Computed values

Task: estimate the DFT-r2SCAN result for the (001) surface plane of Sr2CoAuN (space group P4/mmm) (terminated by a half layer of CoAu, with Sr2N beneath).
Answer: work function Φ 3.57 eV